DFT results

U2FeS5 (space group C2/c, #15), As_S center (3-fold site), 1/20 substitution / BEEF-vdW / density of states within about 0.4 eV of the Fermi level 1.235 states/eV per atom / spin polarisation near the Fermi level 75.62 % / net spin moment of the cell 15.01 μB / largest spin moment on one atom 1.846 μB
Mg2Cd3Se3Te2 (space group R3m, #160), (11-20) facet, d_slab = 6.6 Å / DFT-r2SCAN / calculated band gap 2.17 eV